DFT results

formula	symmetry	system	method	remark	highest phonon wavenumber at q = 0 (without LO–TO splitting) [1/cm]
CaAl2O4	P21/m	-0.8% biaxial strain in the (001) plane	DFT-r2SCAN	without LO-TO splitting	781
BiTeS	No. 12	+1.2% [010] uniaxial strain	DFT-PBEsol	without LO-TO splitting	184
La2ZnTiO6	R-3	-	DFT-PBEsol	without LO-TO splitting	711
TaVNi₆	No. 65	+1% [100] uniaxial strain	DFT-PBEsol	without LO-TO splitting	280
TiHfGaAl	Pmmm	on the lattice of TiNbGaAl	DFT-r2SCAN	without LO-TO splitting	343
NbNi₂Al	No. 194	-	DFT-PBEsol	without LO-TO splitting	389
zinc blende BeS	-	-1% [001] uniaxial strain	DFT-r2SCAN	without LO-TO splitting	560
Ga₇AsSb₆	No. 160	-	DFT-PBEsol	without LO-TO splitting	246